| Formula | System | Theory | ΔH_f [eV per atom] |
|---|---|---|---|
| Mn2SSe2 | ultrathin sheet | LDA | -0.33 |